Computed values

| Crystal | Space group | Case | Method | Remark | Result |
|---|---|---|---|---|---|
| amorphous SiO2 with 4.1 F per nm² | - | ligand transfer F* + AlCl(CH3)2 → Cl* + AlF(CH3)2, which hands Cl to a top Si atom (originally bonded to 3 O and 1 F), 1.45 nm² cell | ωB97M-V//r2SCAN+rVV10 | r2SCAN+rVV10 missed its lab check on barriers; a higher saddle may lie on the way; one patch of a glass that a learned potential made | activation barrier (from the adsorbed state) 1.10 eV; transition-state energy (relative to the separated reactants) 0.28 eV; overall barrier (largest rise from any state to a later one, desorption included) 1.15 eV |
| N dangling bond (backed by three Ga) near the interface of Si3N4 on GaN(1-100) | - | 1.0 Å into the GaN from interface 2, total charge 0, reaction: N• + H2 → N-H + H | HSE06 | one path at one site in one model; the start was held apart, and is no minimum; a doubtful saddle; no saddle lies above both ends; more than one step, with one saddle converged; not checked against measurements | forward barrier 0.00 eV |
| the aqueous cleavage of the Si-N bond of Si(OH)3-NH2 (a cluster model of silicon nitride) by OH⁻ | - | 1 further explicit water, etchant at 1 mol/L, associative path | r2SCAN-D4/SMD//B3LYP-D4 | this method missed its lab check; with so few waters the separated reactants lie too high, so the etchant seems too reactive | Gibbs energy of the reactant complex relative to the separated reactants (25 °C) -23.4 kJ/mol; Gibbs energy of the first transition state relative to the separated reactants (Si-O forms and H transfer, 25 °C) 24.5 kJ/mol; Gibbs energy of the first intermediate relative to the separated reactants (adduct, 25 °C) -4.2 kJ/mol; Gibbs energy of the second transition state relative to the separated reactants (H transfer, 25 °C) 0.0 kJ/mol; Gibbs energy of the second intermediate relative to the separated reactants (adduct, 25 °C) -12.5 kJ/mol; Gibbs energy of the third intermediate relative to the separated reactants (adduct, 25 °C) -14.4 kJ/mol |
| a-InGaZnO (In:Ga:Zn = 4:2:3) | - | O atom (bonded to 3 In; 3.71 Å from the defect) at an O vacancy (charge 0; the missing O was bonded to 1 In, 1 Ga and 1 Zn; nearest metals Ga at 1.6 Å, Zn at 1.7 Å, In at 2.3 Å, In at 3.0 Å and Zn at 3.1 Å) | r²SCAN | such values missed their lab check; a learned potential made the glass | quadrupole coupling C_Q of ¹⁷O 4.15 MHz; field-gradient asymmetry η 0.36 |
| the reaction Ta(CO)3* → Ta(CO)2* + CO* on Al-terminated Al3Ta(110) | - | - | rev-vdW-DF2 | this method puts whole depositions too far uphill | reaction energy (each species adsorbed separately) 0.88 eV |
| InGaZnO4 (space group R3m) with 6.25% Zr substitution on the Ga sublattice (7.7×10²⁰ cm⁻³) | - | layered Ga/Zn ordering, periodically repeated neutral impurities, r2SCAN lattice of the pure host crystal, spin-orbit coupling not included | TASK on r2SCAN geometries | not checked against measurements | Fermi level above the conduction band edge (undoped host with as many electrons in jellium) 0.925 eV |
| ruthenium monoaluminide | Pm-3m, cubic | H_i defect | LAK + defect scattering theory | not checked against measurements | residual resistivity in the dilute limit 0.708 μΩ cm per at.% |
| gas-phase dissociation ZnEt(tBu) → Zn(tBu) + C2H5 | - | - | B2GP-PLYP-D3(BJ)//ωB97X-D3(BJ) | not checked against measurements | bond dissociation energy at 0 K 2.62 eV |